First-principles data

Crystal & Space group & Case & Functional & Remark & Result \\
\hline
cubic Y$_2$O$_3$ & - & migration of the F interstitial, path: the lowest for long-range travel, charge -1 & PBEsol & not checked against measurements & migration barrier 1.81 eV \\
Hf$_2$Si & No. 140 & V$_{\mathrm{Hf}}$ & PBEsol & the same calculation in r2SCAN missed its lab check on diffusion in compounds & migration barrier (in the basal plane) 1.82 eV; activation energy of diffusion, formation plus migration (in the basal plane, stoichiometric crystal at 300 °C) 5.83 eV; migration barrier (along c) 1.82 eV; activation energy of diffusion, formation plus migration (along c, stoichiometric crystal at 300 °C) 5.83 eV \\